Computed values

With HISS, we obtain for a pair made of Zn-site Al and interstitial O in IGZO [P2/m, No. 10] (ordered cation arrangement, net magnetization 0 μB (q = +1), 1 μB (q = 0), local-minimum rather than ground-state structure for q = +1) (remark: a lower electronic state was found; one charge is never the lowest (negative U); from an extrapolated curve; such barriers missed their lab check, and real ones can be far lower) a classical e⁻ capture barrier (CCD curve crossing, q_initial = +1) of 0.52 eV, a Marcus barrier for electron capture in charge state +1 of 0.36 eV and a ΔEb for h⁺ capture (Marcus), initial charge state 0 of 0.07 eV.
Calculations on Ru in an interstitial position in zinc-blende gallium arsenide (net magnetization 1 μB (q = +1), 2 μB (q = 0)) with HISS (remark: from an extrapolated curve; such barriers missed their lab check, and real ones can be far lower) yield a classical hole-capture energy barrier from the crossing of the configuration-coordinate curves, initial charge 0 of 0.30 eV.
Calculations on a pair made of Hf-site W and H in an interstitial position in ordered Hf0.5Zr0.5O2 [Pc, No. 7] (total spin moment of 1 μB in the 0 charge state and 2 μB in the -1 charge state, with a metastable structure in the -1 charge state) with DFT (r2SCAN) (remark: the carrier changes its orbital on the way; from an extrapolated curve; such barriers missed their lab check, and real ones can be far lower) yield a classical e⁻ capture barrier (CCD curve crossing, q_initial = 0) of 0.07 eV and a Marcus barrier for electron capture in charge state 0 of 0.06 eV.
Calculations on a pair made of O-site N and a missing O atom in monoclinic hafnium oxide [P21/c, No. 14] (4-fold Hf-coordinated O site (mean distance 2.20 Å) and 3-fold Hf-coordinated O site (mean distance 2.08 Å), total magnetic moment 0 μB for q = +1 and 1 μB for q = 0) with hybrid DFT (HSE06) (remark: the host also self-traps holes; such barriers missed their lab check, and real ones can be far lower) yield a classical hole-capture energy barrier from the crossing of the configuration-coordinate curves, initial charge 0 of 1.97 eV and a ΔEb for h⁺ capture (Marcus), initial charge state 0 of 1.77 eV.
With DFT (r2SCAN), we obtain for Ti-site Fe in anatase (titanium dioxide) (net magnetization 4 μB (q = +2), 3 μB (q = +1)) (remark: the same atoms are lower as another defect; the spin is unsure; the host also self-traps holes; from an extrapolated curve; such barriers missed their lab check, and real ones can be far lower) a classical hole-capture energy barrier from the crossing of the configuration-coordinate curves, initial charge +1 of 0.13 eV and a ΔEb for h⁺ capture (Marcus), initial charge state +1 of 0.15 eV.
With DD-r²SCAN, we obtain for a pair made of Si-site P and a missing N atom in β-silicon nitride (N site with Si coordination number 3 and average bond distance 1.74 Å, supercell moment 1 μB for charge -1, 0 μB for charge -2) (remark: one charge is never the lowest (negative U); such barriers missed their lab check, and real ones can be far lower) a classical e⁻ capture barrier (CCD curve crossing, q_initial = -1) of 0.23 eV and a Marcus barrier for electron capture in charge state -1 of 0.07 eV.
With hybrid DFT (HSE06), we obtain for a pair made of O-site N and a missing O atom in corundum (alumina) (total spin moment of 0 μB in the +3 charge state and 1 μB in the +2 charge state, with a metastable structure in the +3 charge state) (remark: a lower electronic state was found; the carrier changes its orbital on the way; one vibration describes it poorly; such barriers missed their lab check, and real ones can be far lower) a classical hole-capture energy barrier from the crossing of the configuration-coordinate curves, initial charge +2 of 0.49 eV.
With DFT (r2SCAN), we obtain for a pair made of Al-site Ca and H in an interstitial position in w-aluminum nitride (total spin moment of 0 μB in the 0 charge state and 1 μB in the -1 charge state, with a metastable structure in the -1 charge state) (remark: one charge is never the lowest (negative U); one vibration describes it poorly; from an extrapolated curve; such barriers missed their lab check, and real ones can be far lower) a classical e⁻ capture barrier (CCD curve crossing, q_initial = 0) of 0.66 eV, a Marcus barrier for electron capture in charge state 0 of 0.62 eV and a ΔEb for h⁺ capture (Marcus), initial charge state -1 of 0.46 eV.